First-principles data

Calculations on VW4Mo (P-3m1) with r2SCAN (remark: metallic, and in good metals electrons carry most of the heat) yield a bulk over shear modulus of 2.13, a longitudinal sound speed of 5.49 km/s, a transverse sound speed of 2.95 km/s, a mean sound speed of 3.29 km/s, a Debye temperature of 394 K and a minimum lattice thermal conductivity of 1.0 W/(m K).
Calculations on InIr2Ta (P4/mmm) with r2SCAN yield a mean interband ε2 from 800 to 2500 nm of 20.
Calculations on BaGe4Pd4 (I4/m) with r2SCAN yield a nearest neighbours (Pd–Ge) of 2.50 Å and a nearest neighbours (Ba–Ge) of 3.41 Å.
With r2SCAN, we obtain for As4CrFe3 (Pm) a states at the Fermi level per eV per atom of its element (Cr 3d) of 0.69, a states at the Fermi level per eV per atom of its element (Fe 3d) of 0.76, a states at the Fermi level per eV per atom of its element (As 4s) of 0.027 and a states at the Fermi level per eV per atom of its element (As 4p) of 0.22.
With r2SCAN, we obtain for Au2ScSn2Y (Pm) a states at Fermi level with spin-orbit coupling of 0.018 per eV per atom.
With r2SCAN, we obtain for BCaCo2Si (I4mm) a quadrupole coupling size (Co) of 8.06 MHz, a highest NQR line (Co) of 1.70 MHz, a field gradient Vzz (Si) of 1.80 ×10²¹ V/m², a field gradient's asymmetry (Si) of 0.00, a field gradient Vzz (B) of 1.47 ×10²¹ V/m² and a field gradient's asymmetry (B) of 0.00.
Calculations on La2S3 (P21/m) with HSE06 yield a computed least direct gap of 2.01 eV and a computed band gap with spin-orbit coupling of 2.01 eV. As measured, La2S3 (phase not stated) has a band gap of 2.7 eV. As measured, La2S3 (γ, Th3P4-defect structure, I-43d) has an optical gap of 2.9 eV.
With r2SCAN+rVV10, we obtain for LaSeSn (P4/nmm) a field gradient Vzz (Se) of -4.51 ×10²¹ V/m² and a field gradient's asymmetry (Se) of 0.00.
With r2SCAN, we obtain for Ag3Au4Pd2 (C2/m) a resistivity times mean free path along worst axis of 14.7 ×10⁻¹⁶ Ω m².
Calculations on Ca3Fr4H10 (I4/mmm) with r2SCAN yield a mean Bader basin volume (Fr) of 42.2 Å³, a mean Bader basin volume (Ca) of 14.7 Å³ and a mean Bader basin volume (H) of 15.7 Å³.
Calculations on Al4CoPtRh2 (R-3m) with r2SCAN yield an elastic constant (C11) of 342 GPa, an elastic constant (C12) of 132 GPa, an elastic constant (C13) of 117 GPa, an elastic constant (C33) of 356 GPa, an elastic constant (C44) of 86.9 GPa and an elastic constant (C14) of -22.3 GPa.
Calculations on Rb3BS3 (P21/c) with r2SCAN+rVV10 yield an elastic constant (C11) of 18.2 GPa, an elastic constant (C12) of 12.9 GPa, an elastic constant (C13) of 13.4 GPa, an elastic constant (C22) of 40.3 GPa, an elastic constant (C23) of 12.7 GPa and an elastic constant (C33) of 40.9 GPa.